First-principles data

Compound, Space group, System, Method, Result
OII-hafnium oxide, -, -3% axial strain in the [010] direction, PBEsol, "energy relative to the unstrained cell 8.312 meV/atom; uniaxial stress, positive in tension -9.219 GPa"
ordered Cd₀.₅Hg₀.₅S, "P3m1, #156", -1.2% equibiaxial strain in (0001), HSE06@PBE, computed smallest direct gap 1.141 eV